Calculated properties

| Crystal | System | Method | Remark | ΔE vs. wurtzite film [meV per formula unit] |
|---|---|---|---|---|
| layered hexagonal (held flat) AlN with Zn on 8.33% of the cation sites and Zr on 8.33% of the cation sites | clamped to the wurtzite phase's (0001) plane at -2% biaxial strain, one quasi-random Al40Zn4Zr4N48 cell | HSE06 on r2SCAN+rVV10 geometries | not checked against measurements | 497.2 |
| layered hexagonal (held flat) AlN with Mg on 8.33% of the cation sites and Hf on 8.33% of the cation sites | clamped to the wurtzite phase's (0001) plane at +1% biaxial strain, one quasi-random Al40Mg4Hf4N48 cell | HSE06 on r2SCAN+rVV10 geometries | not checked against measurements | 254.8 |
| AlN:Ca,Ti (16.7 and 16.7 cat%, respectively), layered hexagonal structure with the layers fixed flat | +2% biaxial strain relative to the wurtzite phase's (0001) plane, one Al32Ca8Ti8N48 SQS cell | r2SCAN+rVV10 | not checked against measurements | 212.9 |
| GaN:Zn,Hf (8.33 and 8.33 cat%, respectively), layered hexagonal structure with the layers fixed flat | 0% biaxial strain relative to the wurtzite phase's (0001) plane, one Ga40Zn4Hf4N48 SQS cell | r2SCAN meta-GGA | not checked against measurements | 446.7 |
| layered hexagonal (held flat) GaN with Zn on 8.33% of the cation sites and Zr on 8.33% of the cation sites | clamped to the wurtzite phase's (0001) plane at -2% biaxial strain, one quasi-random Ga40Zn4Zr4N48 cell | r2SCAN+rVV10 | not checked against measurements | 551.0 |
| layered hexagonal (held flat) GaN with In on 16.7% of the cation sites | clamped to the wurtzite phase's (0001) plane at +1% biaxial strain, one quasi-random Ga40In8N48 cell | HSE06 on r2SCAN+rVV10 geometries | not checked against measurements | 506.6 |
| AlN:Ca,Zr (16.7 and 16.7 cat%, respectively), layered hexagonal structure with the layers fixed flat | +1% biaxial strain relative to the wurtzite phase's (0001) plane, one Al32Ca8Zr8N48 SQS cell | r2SCAN meta-GGA | not checked against measurements | 259.1 |
| hafnium-doped, cation-deficient AlN, hexagonal BN-like polymorph with planarity enforced, 6.25% dopant and 2.08% compensating vacancies on cation sites | -1% biaxial strain relative to the wurtzite phase's (0001) plane, one Al44Hf3N48 SQS cell | r2SCAN+rVV10 | not checked against measurements | 424.0 |